First-principles data

pre-reactive complex for gas-phase ligand exchange between AlH$_2$(C$_2$H$_5$) and BH$_3$ to form AlH$_3$ and BH$_2$CH$_2$CH$_3$, S = 0
functional: PW6B95-D3(BJ)//ωB97X-D3(BJ)
remark: not checked against measurements
relative enthalpy ΔH at 298 K (isolated reactants taken as zero): -181.3 kJ mol⁻¹

product complex of the gas-phase protolysis Rh(EtCp)(CO)2 + N2H4 → Rh(NH2NH)(CO)2 + EtCpH, singlet; EtCpH: 1-ethylcyclopentadiene
functional: PW6B95-D3(BJ)//ωB97X-D3(BJ)
remark: not checked against measurements
relative enthalpy ΔH at 298 K (isolated reactants taken as zero): 57.0 kJ mol⁻¹

intermediate of the gas-phase ligand exchange AlH(CH3CH(CH3)O)(CH3) + BH3 → AlH2(CH3CH(CH3)O) + BH2CH3, singlet state, old and new bonds both present
functional: PW6B95-D3(BJ)//ωB97X-D3(BJ)
remark: not checked against measurements
relative enthalpy ΔH at 298 K (isolated reactants taken as zero): -131.5 kJ mol⁻¹

the product complex of the gas-phase protolysis HfH2I2 + H2 → HfH3I + HI, singlet
functional: PBE0-D3(BJ)//ωB97X-D3(BJ)
remark: not checked against measurements
relative enthalpy ΔH at 298 K (isolated reactants taken as zero): 153.4 kJ mol⁻¹